DFT results

DFT (r2SCAN) gives GdZr7O15F (P1) a formation energy of -3.76 eV/atom.
DFT (r2SCAN) predicts that Ti2GeN (P6_3/mmc) has a formation energy of -1.30 eV/atom.
DFT (r2SCAN) gives La3O4Cl (P4/mmm) a formation energy of -3.56 eV/atom.
DFT (r2SCAN) gives Ac2AsSe (R-3m) a formation energy of -2.03 eV/atom.
DFT (r2SCAN) predicts that SrNbO3 (C222_1) has a formation energy of -3.00 eV/atom.
r2SCAN+rVV10 gives KGe5P7 (P2/m) a formation energy of -0.11 eV/atom.
DFT (r2SCAN) predicts that Yb6Nb13C18 (R-3) has a formation energy of -0.55 eV/atom.
DFT (r2SCAN) gives Ti4Au4N3 (R-3m) a formation energy of -1.17 eV/atom.
DFT (r2SCAN) gives V6RhAl (Pm-3) a formation energy of -0.29 eV/atom.
r2SCAN+D4 predicts that BiSbO3 (Pnma) has a formation energy of -1.39 eV/atom.
In the lab, MoO3 (Pnma) shows a formation enthalpy of -755 kJ/mol (298 K). r2SCAN+rVV10 gives ε-molybdenum trioxide a formation energy of -2.08 eV/atom.
DFT (r2SCAN) predicts that Pd3Se (Cmcm) has a formation energy of -0.19 eV/atom.
hybrid DFT (HSE06) predicts that Sc7AlO12 (R-3) has a formation energy of -3.66 eV/atom.
DFT (r2SCAN) predicts that Ba2YTaO6 (Fm-3m) has a formation energy of -3.48 eV/atom.
rev-vdW-DF2 gives MgGa2Se4 (P2/m) a formation energy of -0.73 eV/atom.
r2SCAN+rVV10 gives CsMgScS3 (Cmcm) a formation energy of -1.88 eV/atom.
DFT (r2SCAN) gives Ca3Al2Sn2SiO12 (I4_122) (NSP calculation) a formation energy of -2.93 eV/atom.
r2SCAN+rVV10 gives Rb2GdLuO4 (P2/m) a formation energy of -2.97 eV/atom.
r2SCAN+rVV10 gives GaHfSe3 (R3m) a formation energy of -1.04 eV/atom.
DFT (r2SCAN) predicts that NaGdCd10O8S4 (P1) has a formation energy of -1.24 eV/atom.
DFT (r2SCAN) predicts that lanthanum oxynitrate (Pcca) has a formation energy of -1.83 eV/atom.
r2SCAN+rVV10 predicts that KIrSb (P4/nmm) has a formation energy of -0.29 eV/atom.
DFT (r2SCAN) predicts that Rb2In3Re5O20 (I-4) has a formation energy of -1.76 eV/atom.
DFT (r2SCAN) predicts that CaHf7S12 (C2/m) has a formation energy of -1.82 eV/atom.